With r²SCAN, we obtain for a Zn atom (bonded to 4 O at 1.95 to 2.04 Å) (the lower in coupling of 2 such) in amorphous indium zinc oxide with an atomic In:Zn ratio of 1:1 (quenched structure 1, no defects) (remark: such values missed their lab check; a learned potential made the glass) a C_Q (e²qQ/h) of ⁶⁷Zn of 10.8 MHz and an asymmetry ηQ of the quadrupole coupling tensor of 0.71.

With HSE06 on r²SCAN geometries, we obtain for a Zn atom (bonded to 4 O; 2.47 Å from the defect) at interstitial H (charge +1; as a hydroxyl; nearest metals Zn at 2.5 Å, Zn at 2.6 Å, In at 2.7 Å, In at 3.0 Å and Zn at 3.3 Å) in a-In–Ga–Zn–O with cation ratio In:Ga:Zn = 5:1:6 (remark: such values missed their lab check; a learned potential made the glass) a C_Q (e²qQ/h) of ⁶⁷Zn of -31.6 MHz.

Calculations on a Zn atom (bonded to 3 O; 2.97 Å from the defect) at interstitial H (charge +1; as a hydroxyl; nearest metals Ga at 2.5 Å, In at 2.7 Å, Zn at 3.0 Å, In at 3.2 Å and Ga at 3.6 Å) in a-InGaZnO4 cooled at a rate of 270 × 10¹² K/s with r²SCAN (remark: such values missed their lab check; a learned potential made the glass) yield a C_Q (e²qQ/h) of ⁶⁷Zn of 47.6 MHz and an asymmetry ηQ of the quadrupole coupling tensor of 0.30.

With r²SCAN, we obtain for a Zn atom (with a share of the trapped electrons; neighbours O at 1.92, 1.96 and 2.33 Å; nearest metal In at 2.61 Å; 2.41 Å from the defect) at interstitial H (charge -1; as a hydroxyl; nearest metals Zn at 2.4 Å, In at 2.7 Å, In at 2.8 Å, Ga at 2.9 Å and In at 3.1 Å) in a-In–Ga–Zn–O with cation ratio In:Ga:Zn = 2:2:1 (remark: such values missed their lab check; a learned potential made the glass; metals trap two of the electrons, and in HSE06 such forms are almost never as stable as charge +1) a C_Q (e²qQ/h) of ⁶⁷Zn of 32.1 MHz and an asymmetry ηQ of the quadrupole coupling tensor of 0.30.

Calculations on a Zn atom (bonded to 4 O; 2.79 Å from the defect) at interstitial H (charge -1; as H on metal; nearest metals Zn at 1.7 Å, Zn at 1.7 Å, In at 2.6 Å, Zn at 2.8 Å and Zn at 3.0 Å) in amorphous indium zinc oxide with an atomic In:Zn ratio of 1:3 with LAK on r²SCAN geometries (remark: such values missed their lab check; a learned potential made the glass; usually not the lowest form at this charge; includes a lasting rearrangement of the glass) yield a C_Q (e²qQ/h) of ⁶⁷Zn of -16.0 MHz.

With LAK on r²SCAN geometries, we obtain for a Zn atom (bonded to 5 O; 3.13 Å from the defect) at interstitial H (charge -1; as H on metal; nearest metals Zn at 1.7 Å, In at 1.9 Å, In at 2.9 Å, Zn at 3.1 Å and In at 3.5 Å) in amorphous In-Ga-Zn oxide (In:Ga:Zn = 5:1:3) (remark: such values missed their lab check; a learned potential made the glass; usually not the lowest form at this charge; includes a lasting rearrangement of the glass) a C_Q (e²qQ/h) of ⁶⁷Zn of 25.6 MHz.

With r²SCAN, we obtain for a Zn atom (bonded to 4 O at 1.91 to 2.09 Å) in amorphous In-Ga-Zn oxide (In:Ga:Zn = 1:1:2) (defect-free, quenched sample 1) (remark: such values missed their lab check; a learned potential made the glass; the sign means little, as η is near 1) a C_Q (e²qQ/h) of ⁶⁷Zn of 15.9 MHz and an asymmetry ηQ of the quadrupole coupling tensor of 0.96.

Calculations on a Zn atom (bonded to 5 O; to 6 O without the defect; 2.55 Å from the defect) at interstitial H (charge -1; as H on metal; nearest metals Zn at 1.6 Å, In at 2.1 Å, Zn at 2.6 Å, Zn at 2.7 Å and Zn at 3.1 Å) in a-In–Ga–Zn–O with cation ratio In:Ga:Zn = 3:1:2 with r²SCAN (remark: such values missed their lab check; a learned potential made the glass; usually not the lowest form at this charge) yield a C_Q (e²qQ/h) of ⁶⁷Zn of 19.9 MHz and an asymmetry ηQ of the quadrupole coupling tensor of 0.85.